Crystal  Space group  System  Theory  Result
Ga2NP  P-6m2  -  rVV10  lowest optical phonon at the zone centre (negative if imaginary) -211.7 cm⁻¹
rhombohedral AlGa$_4$InP$_6$  R3, #146  +2% biaxial strain in the (0001) plane  DFT-PBEsol  lowest optical phonon at the zone centre (negative if imaginary) 69.23 cm⁻¹
monoclinic Nb$_2$WHfSi$_4$  Pm, #6  -  PET-OMat-S (machine-learned potential)  lowest optical phonon at the zone centre (negative if imaginary) 114.7 cm⁻¹
trigonal Cd$_2$SSe  P3m1, #156  +0.5% uniaxial strain along [0001]  DFT-PBEsol  lowest optical phonon at the zone centre (negative if imaginary) 37.28 cm⁻¹
anti-NiAs-type NbN  -  +3% uniaxial strain along [0001]  MACE-MPA-0 (machine-learned potential)  lowest optical phonon at the zone centre (negative if imaginary) 175.5 cm⁻¹
rhombohedral NbLi$_2$SbO$_6$  R-3, #148  on the lattice of Li2NbBiO6  SevenNet-l3i5 (machine-learned potential)  lowest optical phonon at the zone centre (negative if imaginary) 139.9 cm⁻¹
HfSnSi2O8  Immm  -  DFT-PBEsol  lowest optical phonon at the zone centre (negative if imaginary) 58.61 cm⁻¹; mean electronic relative permittivity 4.208; long-wavelength refractive index (mean over directions) 2.051
trigonal Zn$_2$SSe  P3m1, #156  -0.75% uniaxial strain along [11-20]  Stillinger-Weber (force field)  lowest optical phonon at the zone centre (negative if imaginary) 97.88 cm⁻¹
cubic Cd$_3$Pd  Pm-3m, #221  -  DFT-PBEsol  lowest optical phonon at the zone centre (negative if imaginary) 97.23 cm⁻¹
rhombohedral Sn$_2$CoAu  R3, #146  -  PET-OMat-S (machine-learned potential)  lowest optical phonon at the zone centre (negative if imaginary) 48.59 cm⁻¹
trigonal TiS$_2$  P-3m1, #164  +2.4% uniaxial strain along [1-100]  PBE+D3(BJ)  lowest optical phonon at the zone centre (negative if imaginary) 153.9 cm⁻¹
rhombohedral AlGaSb$_2$  R3m, #160  -  PET-MAD-S 1.6 (machine-learned potential)  lowest optical phonon at the zone centre (negative if imaginary) 45.24 cm⁻¹
hexagonal IrCu  P-6m2, #187  -  PET-OMAD-S (machine-learned potential)  lowest optical phonon at the zone centre (negative if imaginary) 115.1 cm⁻¹
hexagonal MoTaS$_4$  P-6m2, #187  -1% biaxial strain in the (0001) plane  PBE+D3(BJ)  lowest optical phonon at the zone centre (negative if imaginary) 28.17 cm⁻¹
monoclinic Sn$_3$Si$_2$GeO$_{12}$  P2, #3  -  PET-OMAD-S (machine-learned potential)  lowest optical phonon at the zone centre (negative if imaginary) -68.83 cm⁻¹
BiSbSe$_2$Te  -  two-dimensional crystal, +1% biaxial strain in its plane  PET-OMat-S (machine-learned potential)  lowest optical phonon at the zone centre (negative if imaginary) 42.77 cm⁻¹
trigonal MoWSe$_3$Te  P3m1, #156  -2.25% uniaxial strain along [1-100]  DFT (LDA)  lowest optical phonon at the zone centre (negative if imaginary) 30.68 cm⁻¹
NaAgF2  P3m1  -  PET-MAD-S 1.6 (machine-learned potential)  lowest optical phonon at the zone centre (negative if imaginary) 19.77 cm⁻¹
perovskite-type NbRbO$_3$  Amm2, #38  -  optB88-vdW  lowest optical phonon at the zone centre (negative if imaginary) 37.37 cm⁻¹
cubic InAs  Pa-3, #205  -  GFN1-xTB (tight binding)  lowest optical phonon at the zone centre (negative if imaginary) -27.04 cm⁻¹
alpha-GeTe  R3m  -2% biaxial strain in the (0001) plane  DFT-PBE  lowest optical phonon at the zone centre (negative if imaginary) 112.7 cm⁻¹
zinc-blende InP  -  +2% biaxial strain in the (001) plane, other dimensions held  DFT-PBEsol  lowest optical phonon at the zone centre (negative if imaginary) 282.0 cm⁻¹
tetragonal NbNa$_3$O$_8$  I-42m, #121  -  SevenNet-0 (machine-learned potential)  lowest optical phonon at the zone centre (negative if imaginary) -55.50 cm⁻¹
MoS$_2$  -  two-dimensional crystal, +2% biaxial strain in its plane  non-SCC DFTB+LJ (tight binding)  lowest optical phonon at the zone centre (negative if imaginary) 480.2 cm⁻¹